Simulation summary

Zr5W in P-1 was studied in SG4, where its calculated bandgap equals 0.0 eV. Mg2Ni3As(10-10) in P6_3/mmc (8.6 Å film) was studied in HSEsol, where its density of states within about 0.2 eV of the Fermi energy equals 0.300 states/eV per atom. LaIrGa3 in I4mm was studied in PET-OMat-S (machine-learned potential), where its isotropic shear modulus μ (Hill approximation) equals 25.20 GPa, its modulus of elasticity (Hill average) equals 68.55 GPa, its single-crystal elastic constant C11 equals 117.2 GPa, its single-crystal elastic constant C12 equals 51.29 GPa, its single-crystal elastic constant C13 equals 68.07 GPa and its single-crystal elastic constant C33 equals 134.0 GPa. Ag replacing Pt (10-fold site) in CaPt4Ga6 in P-6m2 (1 in 12) was studied in r2SCAN+rVV10, where its density of states within about 0.4 eV of the Fermi energy equals 0.335 states/eV per atom. Within r²SCAN, Li replacing Zn in Sc2Rh4ZnSn in R-3m (1 in 4) is found to have an energy of substitution of 0.8 eV. Within r2SCAN+rVV10, YLuS3(110) in Cmcm (3.6 Å film) is found to have a VBM depth below vacuum of 5.7 eV. ScGe(001) in I4_1/amd (10.0 Å film) was studied in GGA-PBEsol, where its WF equals 2.9 eV. Zr2Ti2CrN5(110) in I4/mmm (4.4 Å film) was studied in BLYP, where its spin polarization around the Fermi energy equals -5.87 % and its largest local spin magnetic moment μ_spin equals 3.039 μB. Within SevenNet-l3i5 (machine-learned potential), RbAlO2 in I-42d is found to have a bulk modulus B0 of 70 GPa. CoPdNi3 in Cm was studied in HSE06, where its magnetic moment equals 1.0 μ_B/atom. Ni replacing Ga (site 2 of 6) in Ga3AlP3Sb in P3m1 (1 in 18) was studied in LDA, where its largest local spin magnetic moment μ_spin equals 0.437 μB. Within GGA-PBEsol, Mg2Sc3Ag in P4/mmm is found to have an atomic volume of 21 A^3/atom. Within r²SCAN, Ru substituting for Si (site 1 of 3) in Mg9Si5 in P63/m (1 in 10) is found to have an energy of substitution of 1.9 eV. CsInBr2 in C2/c was studied in r²SCAN, where its E_form equals -1.5 eV per atom. Within LAK, TlHgInBr6 in P312 is found to have a calculated bandgap of 2.6 eV. Within r²SCAN, Y3CoTe(010) in P2_1/m (9.7 Å film) is found to have a WF of 3.0 eV. Neutral In on the Sb site (site 3 of 4) in In5AsSb4 in Cm (30-atom cell, from the pure elements) was studied in SG4 (remark: doubtful: it includes the strain energy of another functional's geometry), where its defect formation energy equals 1.4 eV. A 2D form of TiCl2 in R3m (3 layers) was studied in HSE06+D3(BJ), where its calculated minimum vertical band gap equals 1.500 eV and its reciprocal of the direction-averaged inverse hole effective mass equals 0.454 m₀. alpha-Rb2Te(110) (9.4 Å film) was studied in r2SCAN+SOC (remark: doubtful: it includes the strain energy of another functional's geometry), where its specific surface energy equals 0.2 J/m^2. A neutral vacant Te site (site 3 of 3) in Hg4ZnSe2Te3 in Cm (30-atom cell) was studied in r²SCAN, where its average outward displacement of the defect's nearest neighbors equals -0.218 Å and its maximum atomic displacement in the host lattice equals 0.940 Å. CsRbPtBi2 in Cmcm was studied in HSE06, where its calculated bandgap equals 1.0 eV. Pt replacing As in Cu3AsS4 in Pmn2_1 (1 in 4) was studied in HSE06, where its density of states within about 0.4 eV of the Fermi energy equals 0.108 states/eV per atom. YTaN2(010) in Pnma (4.8 Å film) was studied in r²SCAN, where its specific surface energy equals 2.1 J/m^2. Within GGA-PBEsol, Bi replacing S (site 2 of 3) in monoclinic Ga2S3 (1 in 18) (remark: doubtful) is found to have a M_tot per cell of 0.333 μB and a largest local spin magnetic moment μ_spin of 0.089 μB.